{"formula": "HfEuF7", "sg": "No. 4", "xc": "the free ion's multiplets", "300 K effective moment of the f-block ion in the free-ion limit [Bohr magnetons]": 3.1}